DFT results

ruthenium aluminide (RuAl) (Pm-3m), V_Ru–N complex by RPBE on rescaled r2SCAN geometries (remark: not checked against measurements) → log10 of the vacancy concentration per host atom required to trap 50% of the N at 100 °C -5.7, log10 of the vacancy concentration per host atom required to trap 50% of the N at 400 °C -3.6, log10 of the vacancy concentration per host atom required to trap 50% of the N at 800 °C -2.6
AlIr (Pm-3m), V_Ir–N complex by r2SCAN+rVV10 on rescaled r2SCAN geometries (remark: not checked against measurements; the real crystal is probably full of vacancies, unlike this ideal one) → log10 of the vacancy concentration per host atom required to trap 50% of the N at 100 °C -34.2, log10 of the vacancy concentration per host atom required to trap 50% of the N at 400 °C -18.9, log10 of the vacancy concentration per host atom required to trap 50% of the N at 800 °C -11.8
Al3Ru2 (I4/mmm), V_Al–N complex, energetically preferred site on the Al sublattice by RPBE on rescaled r2SCAN geometries (remark: not checked against measurements) → log10 of the vacancy concentration per host atom required to trap 50% of the N at 100 °C -10.2, log10 of the vacancy concentration per host atom required to trap 50% of the N at 400 °C -5.9, log10 of the vacancy concentration per host atom required to trap 50% of the N at 800 °C -3.9
niobium (Nb) (Im-3m), bound vacancy–nitrogen pair by RPBE on rescaled r2SCAN geometries (remark: not checked against measurements) → log10 of the vacancy concentration per host atom required to trap 50% of the N at 100 °C -4.5, log10 of the vacancy concentration per host atom required to trap 50% of the N at 400 °C -2.9, log10 of the vacancy concentration per host atom required to trap 50% of the N at 800 °C -2.2
titanium disilicide (TiSi2) (Fddd), V_Si–N complex by r2SCAN (remark: not checked against measurements) → log10 of the vacancy concentration per host atom required to trap 50% of the N at 100 °C -16.2, log10 of the vacancy concentration per host atom required to trap 50% of the N at 400 °C -9.3, log10 of the vacancy concentration per host atom required to trap 50% of the N at 800 °C -6.1
trinickel silicide (Ni3Si) (Pm-3m), V_Si–N complex by RPBE on rescaled r2SCAN geometries (remark: not checked against measurements) → log10 of the vacancy concentration per host atom required to trap 50% of the N at 100 °C -15.9, log10 of the vacancy concentration per host atom required to trap 50% of the N at 400 °C -9.5, log10 of the vacancy concentration per host atom required to trap 50% of the N at 800 °C -6.6
rhodium silicide (RhSi) (Pnma), V_Rh–N complex by RPBE on rescaled r2SCAN geometries (remark: not checked against measurements) → log10 of the vacancy concentration per host atom required to trap 50% of the N at 100 °C -27.2, log10 of the vacancy concentration per host atom required to trap 50% of the N at 400 °C -15.2, log10 of the vacancy concentration per host atom required to trap 50% of the N at 800 °C -9.7